According to PBEsol, the monoclinic ZnNiS4(010) surface [#14] (11.4 Å thin film) has a surface energy of 0.32 J/m².

At the PET-OMAD-S (machine-learned potential) level, the wolframite-type scandium tantalate(001) surface (10.2 Å thin film) shows a surface energy of 1.43 J/m².

At the MACE-MPA-0+D3(BJ) (machine-learned potential) level, the hexagonal Zn2CdSe3(10-10) surface [#186] (7.1 Å thin film) shows a surface energy of 0.43 J/m².

According to PET-OMat-S (machine-learned potential), the (11-20) surface of Pb2SeTe [R-3m] (6.8 Å film) has a surface energy of 0.45 J/m².

According to r2SCAN+rVV10, the TiSi2-type titanium digermanide(010) surface (10.7 Å thin film) (remark: doubtful: it includes the strain energy of another functional's geometry) has a surface energy of 1.59 J/m².

At the PET-MAD-S 1.6 (machine-learned potential) level, the rhombohedral NbScC2(11-20) surface [#166] (4.8 Å thin film) shows a surface energy of 3.27 J/m².

At the PBEsol level, the orthorhombic Al2Ti(010) surface [#65] (18.1 Å thin film) shows a surface energy of 1.74 J/m².

According to PET-MAD-S 1.6 (machine-learned potential), the cubic GaAuLi2(110) surface [#216] (6.5 Å thin film) has a surface energy of 0.86 J/m².

At the PBEsol level, the orthorhombic PdTiSi2(100) surface [#31] (7.8 Å thin film) shows a surface energy of 1.37 J/m².

According to PBEsol, the orthorhombic NiIrSi2(110) surface [#25] (6.7 Å thin film) has a surface energy of 1.37 J/m².

At the rev-vdW-DF2 level, the tetragonal WGeSi(110) surface [#107] (9.2 Å thin film) shows a surface energy of 2.16 J/m².

According to LDA, the monoclinic TiHfGeSi3(100) surface [#5] (6.5 Å thin film) (remark: doubtful: it includes the strain energy of another functional's geometry) has a surface energy of 2.03 J/m².

At the PBEsol level, the alpha-quartz silica(0001) surface (5.5 Å thin film) shows a surface energy of 2.39 J/m². As measured, SiO2 (quartz, P3121) has a mean surface energy of 0.78 J/m² (powder).

At the PET-OMAD-S (machine-learned potential) level, the orthorhombic TiZrSi2(110) surface [#31] (9.7 Å thin film) shows a surface energy of 2.03 J/m².

At the EAM (force field) level, the cubic iron(111) surface [#225] (15.7 Å thin film) shows a surface energy of 1.43 J/m². Experiment gives Fe (Im-3m) a mean surface energy of 1.95 J/m².

According to PBE, the (010) surface of Ta2O5 [Cmmm] (19.5 Å film) (remark: doubtful: it includes the strain energy of another functional's geometry) has a surface energy of 0.61 J/m².

At the PBEsol level, the (100) surface of WMo5 [C2/m] (3.8 Å film) shows a surface energy of 3.27 J/m².

At the PBE level, the layered alpha-lithium aluminate(11-20) surface (5.6 Å thin film) shows a surface energy of 1.87 J/m².

At the LDA level, the tetragonal AuRbO(110) surface [#139] (20.9 Å thin film) (remark: doubtful: it includes the strain energy of another functional's geometry) shows a surface energy of 0.35 J/m².

According to r2SCAN+SOC, the rhombohedral NbTaC2(11-20) surface [#166] (4.7 Å thin film) (remark: doubtful: it includes the strain energy of another functional's geometry) has a surface energy of 3.49 J/m².

According to PET-MAD-S 1.6+D3(BJ) (machine-learned potential), the orthorhombic strontium hafnate(100) surface [#62] (11.5 Å thin film) has a surface energy of 1.69 J/m².

At the PBEsol level, the monoclinic PdRuGe2(100) surface [#4] (9.7 Å thin film) shows a surface energy of 1.11 J/m².

At the LDA level, the orthorhombic GeSc2Se2Te2(100) surface [#44] (8.3 Å thin film) shows a surface energy of 0.40 J/m².

At the PBE level, the cubic rubidium auride(110) surface [#221] (8.9 Å thin film) shows a surface energy of 0.15 J/m².